Calculations on an N vacancy near the interface of Si3N4 on Si(001) (2.3 Å into the amorphous Si3N4 from interface 2, at a site bonded to 3 Si) with HSE (remark: one site in one model; the carrier is trapped on other atoms nearby; its rebonding leaves an atom further out short of a bond) yield a highest Hirshfeld atomic spin density, on Si, q = 0 of 0.37 μ_B.